| Crystal | System | Functional | Remark | Isotropic C-13 hyperfine coupling of the atom with the most spin at charge state +1 [MHz] |
|---|---|---|---|---|
| C interstitial near SiO2 on polar-face 4H-SiC | interface 1 of 4H-SiC(0001) (Si face) with SiO2, 0.5 Å into the 4H-SiC, 2 C + 1 Si neighbours bonded for q = +2, 1 C + 3 Si for q = -2 | HSE06 | one site in one model; this method missed its lab check | 116.5 |